Computed values

B19′ TiPd, (010) face, 9.0 Å film | PBEsol | DOS within ~0.2 eV of EF: 1.423 states/eV per atom